| Compound | Symmetry | System | Method | Result |
|---|---|---|---|---|
| Mg4FeSTe4 | I-4 | - | DFT (PBEsol) | net magnetic moment 0.40 μB/atom |
| LaSn2TaO6 | #225 | - | DFT (PBEsol) | volume 15.7 Å³/atom |
| Pt5SnSb | #123 | at 6 GPa | rSCAN | density of states within about 0.2 eV of the Fermi level 0.389 states/eV per atom |
| Sr2ScO3F | #129 | - | SevenNet-0+D3(BJ) (machine-learned potential) | formation energy -3.41 eV/atom |